Computed values

At the r²SCAN with independent particles and HSE06's gap level, K2Sn2Ge2O7 (space group P-3m1, no. 164) shows an electronic permittivity by independent particles of 3.60, a Abbe number of 16.1, a spread of the onset of absorption between polarisations of 0.09 eV and an absorption coefficient at 589 nm of 0.00 per μm.